Task: estimate the r2SCAN result for Dy6SeO12 (space group R-3).
Answer: nearest-neighbour Se–O distance 1.84 Å and nearest-neighbour Dy–O distance 2.17 Å

Q: What does r2SCAN give for Co5 Fe7 Y1 (space group Imm2, No. 44)?
A: The mean atomic volume is 13 Å^3/atom.

Q: What does r²SCAN+rVV10 give for Bi1 Cl6 Li1 Pb1 (space group P-31c, No. 163)?
A: The DOS effective mass m_d* of the conduction band is 2.2 m₀, the effective density of states at the conduction band edge at 300 K is 8.3e+19 per cm³, the gap to the next-higher conduction band is 0.00 eV, the hole eff. mass is 0.85 m₀, the m_dh* is 0.81 m₀ and the 300 K effective density of valence-band states N_V is 1.8e+19 per cm³.

Task: estimate the r2SCAN result for Au1 Ga2 La1 (space group Cmcm, No. 63).
Answer: La 5d contribution to N(E_F) in states per eV per La atom 0.72, La 4f contribution to N(E_F) in states per eV per La atom 0.096, Au 5d contribution to N(E_F) in states per eV per Au atom 0.12, Ga 4s contribution to N(E_F) in states per eV per Ga atom 0.040 and Ga 4p contribution to N(E_F) in states per eV per Ga atom 0.38